Calculated properties

ZrN (100) surface, no adsorbates, etch step *NH2 + *NH → *N + NH3(g) (NH3 forming from NH2 and a neighbouring NH; once the site has reacted with 3 HF), 1.36 nm² cell by r²SCAN+rVV10 (remark: its electronic state is in doubt; the saddle covers only a later part of the step) -> Bader charge of the reacting H atom at the transition state 0.45 e